Computed values

compound & symmetry & functional & highest phonon frequency [cm-1] & highest longitudinal phonon frequency at gamma [cm-1] & mean phonon frequency [cm-1] & Debye temperature of the mean phonon frequency [K] & widest phonon gap [cm-1] & zero point energy [meV/atom] \\
\hline
SrMgBiF & P4/nmm & r²SCAN+rVV10 & 319 & 319 & 157 & 301 & 9 & 29.1 \\
Cr₄FeMgO₈ & Cm, monoclinic & r²SCAN+U & 698 & 698 & 408 & 782 & 24 & 75.9 \\